First-principles data

- Sb2Si2As8Te3Se3 (space group No. 1): r2SCAN+rVV10 magnetic moment 0.0 μ_B/atom